Relaxed structures from a DFT study of the reaction Rh(CH2CHCHCH2)(Cp)* → Rh(CH2CHCHCH2)* + (Cp)* on Rh(211) precovered with 1.7 (Cp) per nm²

They can include metastable forms and reference structures, such as a clean host or a free molecule. Learned potentials proposed many of the starting structures, and made any amorphous part.

A slab (C15H15Rh120), relaxed in rev-vdW-DF2 with the first 60 atoms held:
150
Lattice="13.4753 0 0 -2.6951 13.2031 0 0 0 25" pbc="T T F"
Rh 6.738 0 6
Rh -0.27 1.32 6
Rh 6.199 2.641 6
Rh -0.808 3.961 6
Rh 5.66 5.281 6
Rh -1.347 6.601 6
Rh 5.121 7.922 6
Rh -1.887 9.242 6
Rh 4.582 10.562 6
Rh -2.426 11.883 6
Rh 2.156 0.44 6.778
Rh 8.624 1.76 6.778
Rh 1.617 3.081 6.778
Rh 8.085 4.401 6.778
Rh 1.078 5.721 6.778
Rh 7.546 7.042 6.778
Rh 0.539 8.362 6.778
Rh 7.007 9.682 6.778
Rh 0 11.002 6.778
Rh 6.468 12.323 6.778
Rh 11.05 0.88 7.556
Rh 4.043 2.2 7.556
Rh 10.511 3.521 7.556
Rh 3.504 4.841 7.556
Rh 9.972 6.161 7.556
Rh 2.965 7.482 7.556
Rh 9.433 8.802 7.556
Rh 2.426 10.122 7.556
Rh 8.894 11.443 7.556
Rh 1.887 12.763 7.556
Rh 0 0 8.334
Rh 6.468 1.32 8.334
Rh -0.539 2.641 8.334
Rh 5.929 3.961 8.334
Rh -1.078 5.281 8.334
Rh 5.39 6.601 8.334
Rh -1.617 7.922 8.334
Rh 4.851 9.242 8.334
Rh -2.156 10.562 8.334
Rh 4.312 11.883 8.334
Rh 8.894 0.44 9.112
Rh 1.887 1.76 9.112
Rh 8.355 3.081 9.112
Rh 1.347 4.401 9.112
Rh 7.816 5.721 9.112
Rh 0.808 7.042 9.112
Rh 7.277 8.362 9.112
Rh 0.27 9.682 9.112
Rh 6.738 11.002 9.112
Rh -0.269 12.323 9.112
Rh 4.312 0.88 9.89
Rh 10.78 2.2 9.89
Rh 3.773 3.521 9.89
Rh 10.241 4.841 9.89
Rh 3.234 6.161 9.89
Rh 9.702 7.482 9.89
Rh 2.695 8.802 9.89
Rh 9.163 10.122 9.89
Rh 2.156 11.443 9.89
Rh 8.624 12.763 9.89
Rh 4.563 10.559 10.648
Rh 4.034 13.199 10.642
Rh 13.184 1.314 10.67
Rh 6.18 2.642 10.658
Rh 12.646 3.959 10.655
Rh 5.643 5.282 10.657
Rh 12.111 6.599 10.655
Rh 5.104 7.916 10.656
Rh 11.566 9.239 10.674
Rh 11.031 11.88 10.687
Rh 2.119 0.436 11.409
Rh 8.602 1.765 11.392
Rh 1.587 3.068 11.392
Rh 8.063 4.414 11.417
Rh 1.059 5.709 11.39
Rh 7.525 7.025 11.422
Rh 0.517 8.36 11.382
Rh 6.982 9.665 11.4
Rh -0.043 11.001 11.403
Rh 6.44 12.32 11.395
Rh 11.057 0.89 12.181
Rh 4.037 2.203 12.188
Rh 10.512 3.543 12.193
Rh 3.507 4.816 12.204
Rh 9.974 6.163 12.186
Rh 2.962 7.467 12.174
Rh 9.448 8.789 12.2
Rh 2.415 10.137 12.17
Rh 8.901 11.439 12.168
Rh 1.868 12.783 12.197
Rh 6.459 1.321 12.994
Rh 12.93 2.664 13.037
Rh 5.937 3.967 13.005
Rh -1.079 5.293 13.035
Rh 5.379 6.591 13.031
Rh -1.597 7.91 13.025
Rh 4.83 9.24 13.021
Rh 4.29 11.892 13.024
Rh 13.461 0.02 13.247
Rh 11.313 10.522 13.239
Rh 8.838 0.439 13.694
Rh 1.866 1.8 13.675
Rh 8.335 3.047 13.674
Rh 1.345 4.413 13.695
Rh 0.798 7.035 13.691
Rh 7.214 8.367 13.685
Rh 0.297 9.651 13.687
Rh 6.652 11.001 13.686
Rh -0.273 12.311 13.723
Rh 7.756 5.717 13.841
Rh 10.705 2.172 14.404
Rh 3.168 6.182 14.41
Rh 9.642 7.478 14.45
Rh 2.657 8.784 14.407
Rh 8.993 10.134 14.411
Rh 2.139 11.412 14.414
Rh 8.477 12.726 14.423
Rh 4.307 0.892 14.474
Rh 3.759 3.546 14.543
Rh 10.172 4.804 14.468
C -2.005 10.736 15.464
C -1.333 12.063 15.478
C -2.438 13.062 15.469
H 0.451 0.881 15.813
H -1.451 9.854 15.803
C 7.93 5.797 16.007
C 10.092 10.928 15.975
C 9.818 12.386 15.975
H 6.312 3.563 16.115
C 5.342 3.086 16.219
H -0.526 12.191 16.221
C 5.158 1.636 16.295
C 8.987 4.795 16.286
H 6.893 5.626 16.317
C 8.557 7.112 16.275
H 5.972 0.953 16.544
C 3.751 1.408 16.511
C 3.109 2.731 16.576
C 4.128 3.742 16.612
H 8.766 3.771 16.591
C 10.218 5.479 16.562
C 9.953 6.916 16.552
H 7.974 7.984 16.574
H 9.735 10.31 16.814
H 9.26 12.836 16.811
H 2.069 2.89 16.859
H 3.318 0.528 16.987
H 4.025 4.767 16.968
H 11.099 5.037 17.028
H 10.62 7.645 17.013
